When CdZn2In2O6 [R3m] (5 GPa) is calculated with HSE06 hybrid DFT (remark: without LO-TO splitting), the highest-frequency Γ mode without LO–TO splitting is 707 cm-1.